Ti3Cr3GaGe2 (P-6) by PBEsol+DMFT at 600 K with a fixed double counting -> magnetic ions' share of the states at the poorer edge of the gap by DMFT, taken as 0 if there is no gap or a wide band sets it 0.00 %
dicobalt boride (I4/mcm, No. 140), double counting: fixed, bands: pbesol, kelvin: 600 by PBEsol+DMFT at 600 K with a fixed double counting -> magnetic ions' share of the states at the poorer edge of the gap by DMFT, taken as 0 if there is no gap or a wide band sets it 0.00 %